Computed values

We ran r²SCAN on the cobalt scandium selenide CoSc$_{6}$Se$_{5}$ (C2/m, #12) and found that its fractional change in magnetic moment per fractional change in volume is 1.61 and its hydrostatic bulk modulus is 73.7 GPa.

We ran r2SCAN+U on the sodium cobalt fluoride Na$_{6}$CoF$_{8}$ (Fm$\bar{3}$m, #225) and found that its J$_{s}$ is 0.18 T.

We ran r²SCAN on Li$_{2}$PbGeO$_{4}$ (Pmn2$_{1}$, #31) and found that its theoretical bandgap is 3.71 eV.

We ran r²SCAN on the Sr-Pd-Zn compound SrPd$_{2}$Zn$_{3}$ (Cmcm, #63) and found that its magnitude of e²qQ/h at the Pd site is 145 MHz and its highest NQR transition frequency for Pd is 43.1 MHz.